Calculated properties

1. K₃ClBr₂ [P3̄m1, no. 164]: MACE-MPA-0+D3(BJ) (machine-learned potential) Hill shear modulus 8.77 GPa, polycrystalline Young's modulus (Hill) 22.43 GPa, elastic stiffness constant C11 28.07 GPa, elastic stiffness constant C12 9.82 GPa, elastic stiffness constant C13 12.99 GPa, elastic stiffness constant C33 23.97 GPa
2. Ru3CuAl4 [P2/m]: MACE-MPA-0 (machine-learned potential) cell volume per atom 14 Å³/atom
3. Zn₂MgO₃ [I4̄m2, no. 119]: r2SCAN unit-cell edge length a 3.236 Å, c 13.56 Å, crystal density 4.748 g/cm^3, nearest-neighbor distance averaged over all atoms 1.970 Å
4. MgHg3Se3Te [P3m1], +1.5% biaxial strain in the (11-20) plane: PET-MAD-S 1.6+D3(BJ) (machine-learned potential) strain energy E_s 2.849 meV atom⁻¹, ⟨σ_∥⟩ (tension positive) 0.979 GPa
5. Al₂Li₂SeTe₃ [C2, no. 5]: SevenNet-0 (machine-learned potential) Hill shear modulus 11.64 GPa, polycrystalline Young's modulus (Hill) 30.56 GPa, ν (Hill average) 0.313, polycrystalline P-wave velocity 3.353 km s⁻¹, transverse sound velocity v_t of the polycrystalline aggregate 1.748 km s⁻¹, θ_D from elastic constants 189.8 K
6. CoNbTaTi [F4̄3m, no. 216]: LDA (remark: doubtful) average electron speed at the Fermi level 2.697 10⁵ m/s
7. Mn₂NbTi [P4/mmm, no. 123], on the lattice of HfNbMn2: PBEsol nearest-neighbor distance averaged over all atoms 2.657 Å, average of the 8 shortest interatomic distances from the Ti site 2.657 Å
8. AgCaTe₂ [P4/mmm, no. 123]: SevenNet-l3i5 (machine-learned potential) Hill shear modulus 8.91 GPa, polycrystalline Young's modulus (Hill) 24.65 GPa, elastic stiffness constant C11 51.42 GPa, elastic stiffness constant C12 38.59 GPa, elastic stiffness constant C13 17.16 GPa, elastic stiffness constant C33 67.78 GPa
9. Sc₈AsP₃Sb₄ [I4/mmm, no. 139]: r2SCAN enthalpy of formation -1.3 eV per atom
10. PtO [Fm3̄m, no. 225]: PBEsol density of states within about 0.2 eV of the Fermi energy 0.567 states/eV per atom, average electron speed at the Fermi level 7.952 10⁵ m/s, energy relative to the P42/m phase 747.5 meV atom⁻¹
11. Bi₂Ti₆P [P6̄2m, no. 189]: LDA density of states within about 0.2 eV of the Fermi energy 1.028 states/eV per atom
12. SnAl₄GeTe₂ [I4̄, no. 82], -1.2% uniaxial strain along [110]: HSE06 calculated electronic band gap 1.5 eV
13. GaCuPt₂ [P4/mmm, no. 123]: LDA (remark: doubtful) average electron speed at the Fermi level 5.336 10⁵ m/s
14. RhZnTi₄ [P4/nmm, no. 129]: r2SCAN unit-cell edge length a 3.048 Å, c 20.26 Å, crystal density 6.349 g/cm^3, nearest-neighbor distance averaged over all atoms 2.711 Å, minimum first-shell coordination distance d_min of Rh 2.678 Å, longest Rh–X distance (X = first-shell neighbor) 2.680 Å
15. In₄TeS₃ [Pm, no. 6]: PET-MAD-S 1.6 (machine-learned potential) cell volume per atom 27 Å³/atom
16. Nb3Mo2CrC2N4 [Cm]: HSE06 calculated electronic band gap 0.0 eV